* defect complex of an oxygen vacancy and an added nitrogen atom near the a-Al<sub>2</sub>O<sub>3</sub>/a-InGaZn<sub>4</sub>O<sub>7</sub> heterointerface, 1.0 Å into the a-InGaZn<sub>4</sub>O<sub>7</sub> from interface 1: TASK (remark: one site in one model; one charge is only metastable; includes a wider rearrangement of the stack; the same calculation in HSE06 missed its lab check) thermodynamic transition level ε(+4/+3) relative to the valence band maximum of amorphous InGaZn<sub>4</sub>O<sub>7</sub> -1.08 eV
* interstitial C near the a-HfO<sub>2</sub>/a-InGaZn<sub>4</sub>O<sub>7</sub> interface, 1.1 Å into the amorphous InGaZn4O7 from interface 2, bonded to 3 O at charge +4, bonded to 1 In + 2 O at charge 0: TASK (remark: one site in one model; a metastable level in HSE06; the glass itself may hold the carrier; includes a wider rearrangement of the stack; the defect moves or rebonds away from this site; not converged with the cell's size; the same calculation in HSE06 missed its lab check) thermodynamic transition level ε(+1/0) relative to the valence band maximum of amorphous InGaZn<sub>4</sub>O<sub>7</sub> 1.47 eV